Computed values

[ωB97X-D3(BJ)] gaseous TiCl(OMe), name: chloro(methoxo)titanium: stockholder (Hirshfeld) charge on Ti = 0.50 e, stockholder (Hirshfeld) charge on Cl = -0.29 e, Hirshfeld charge on the methoxy ligand = -0.21 e, Hirshfeld Nα − Nβ for the Ti atom = 1.97, Hirshfeld Nα − Nβ for the Cl atom = 0.02, OCH3 group spin population (Hirshfeld) = 0.02
[ωB97X-D3(BJ)] gaseous Ti(NHMe)4⁻, doublet, anion of: tetrakis(methylamido)titanium: stockholder (Hirshfeld) charge on Ti = 0.39 e, Hirshfeld charge on each methylamido ligand = -0.35 e, Hirshfeld Nα − Nβ for the Ti atom = 0.88, Hirshfeld spin population on each methylamido ligand = 0.03
[ωB97X-D3(BJ)] gaseous TiCl3(OPh)⁻, doublet, anion of: trichloro(phenoxo)titanium: stockholder (Hirshfeld) charge on Ti = 0.35 e, net charge on each Cl atom from Hirshfeld population analysis = -0.32 e, Hirshfeld charge on the phenoxo ligand = -0.38 e, Hirshfeld Nα − Nβ for the Ti atom = 0.89, Hirshfeld spin population per Cl atom = 0.01, Hirshfeld spin population on the phenoxo ligand = 0.01
[ωB97X-D3(BJ)] gaseous TiHCl3⁻, doublet, anion of: trichlorohydridotitanium: stockholder (Hirshfeld) charge on Ti = 0.20 e, stockholder (Hirshfeld) charge on H = -0.20 e, minimum Hirshfeld atomic charge q(Cl) = -0.34 e, Hirshfeld charge of the most positive chlorine atom = -0.32 e, Hirshfeld Nα − Nβ for the Ti atom = 0.92, Hirshfeld Nα − Nβ for the H atom = 0.00